DFT results

Calculations on a neutral vacancy on the cesium sublattice (VCs) (next to 3 As and 9 Cs) in Cs3As in P63cm (supercell of 24 atoms, under cesium-rich conditions) with r²SCAN yield a formation energy of 0.99 eV.